DFT results

According to r2SCAN meta-GGA, Cs2US4 in I4/mmm has a density of 4.433 g/cm3, a mean nearest-neighbour distance of 2.839 Å, a lattice parameter a of 5.223 Å, a lattice constant c of 17.36 Å and an average first-shell bond length around the S site of 2.557 Å.